Simulation summary

formula  symmetry  case  method  outward shift δz of outer Zn atoms with respect to mid-slab [Å]  outward shift δz of outer Ge atoms with respect to mid-slab [Å]  outward shift δz of outer Co atoms with respect to mid-slab [Å]
ZnCo2Ge(110) surface  Fm-3m  ZnCo2Ge termination above ZnCo2Ge  r²SCAN  0.22  0.02  -0.04